r2SCAN gives Sn located at the Σ7 (321)[-111] symmetrical tilt grain boundary in body-centred cubic Mo (solute on the Mo site 1.8 Å away from the interface plane, boundary area of 0.93 nm² per solute atom) (remark: this method missed its lab check) a segregation energy from a substitutional site in bulk Mo (negative if bound) of -0.32 eV.